Within DFT (PBEsol), the (110) surface of Au5Cu4Ge (P4/mmm) (8.8 Å film) (remark: doubtful) is found to have a density of states within about 0.2 eV of the Fermi level of 0.298 states/eV per atom.
Within r2SCAN+SOC, the (001) surface of ScPdSi (Pnma) (11.2 Å film) is found to have a density of states within about 0.2 eV of the Fermi level of 0.680 states/eV per atom.
The (010) surface of MoCS (Cmc21) (15.1 Å film) was studied in r2SCAN meta-GGA, where its density of states within about 0.2 eV of the Fermi level equals 0.463 states/eV per atom.
The (110) surface of ScVFe2 (P4/mmm) (8.2 Å film) was studied in DFT (PBEsol), where its density of states within about 0.2 eV of the Fermi level equals 0.988 states/eV per atom.